DFT results

[MS-B86bl] Ca4FeO5 [I4/m, tetragonal], (100)-oriented surface, 14.7 Å thick film: conduction band minimum below the vacuum level = 1.30 eV
[SevenNet-l3i5 (machine-learned potential)] CaTaNbRu3 [I4/mmm, tetragonal]: aggregate shear-wave velocity VS = 2.080 km s⁻¹, ΘD (elastic) = 268.9 K
[MACE-MPA-0 (machine-learned potential)] LaYO2 [R-3m, rhombohedral]: elastic stiffness coefficient c44 = 40.02 GPa, polycrystalline Poisson's ratio ν (Hill average) = 0.307, vL (polycrystal) = 5.647 km s⁻¹, aggregate shear-wave velocity VS = 2.980 km s⁻¹, ΘD (elastic) = 358.3 K
[DFT-PBEsol] IrCuIn4 [P4/mmm, tetragonal], point defect V_Cu⁰, 24-atom host supercell, chemical potentials taken from the elemental phases: formation energy = 0.33 eV
[DFT-HSE06] PbTaNbV2O11 [R3m, rhombohedral]: crystal density = 5.125 g/cc, mean nearest-neighbour distance = 1.791 Å, lattice parameter a = 5.555 Å, cell parameter along the c axis = 27.60 Å, mean Ta–neighbor distance (6 nearest neighbors) = 1.965 Å, mean Nb–neighbor distance (6 nearest neighbors) = 1.990 Å
[AM05] Pt5InBi [P4/mmm, tetragonal], point defect Sb_Bi, 1/4 substitution (remark: doubtful: it includes the strain energy of another functional's geometry): ΔE_sub = -0.91 eV
[DFT-PBEsol] CsRbLi2Cd2Te4 [C222, orthorhombic]: hole effective mass (harmonic mean over directions) = 0.395 m_0, isotropic shear modulus μ (Hill approximation) = 11.66 GPa, polycrystalline Young's modulus (Hill) = 29.40 GPa, largest normal-mode wavenumber at the simulation cell's Brillouin-zone center = 296.9 cm-1, mixing energy relative to CsLiCdTe2 and RbLiCdTe2 in the I-4m2 structure = 1.115 meV atom⁻¹, polycrystalline Poisson's ratio ν (Hill average) = 0.260
[DFT-PBEsol] HfTiTe4 [Imma, orthorhombic], (110)-oriented surface, 5.5 Å thick film (remark: doubtful: the gap is so narrow that the bands may be crossed or inverted): computed lowest direct bandgap = 0.338 eV